Simulation summary

tetragonal CuPbBi₂ (P4/mmm, #123)
functional: DFT-PBE
density of states N(E) averaged over approximately EF ± 0.2 eV: 0.474 states/eV per atom
mean carrier speed at the Fermi energy: 9.382 10⁵ m/s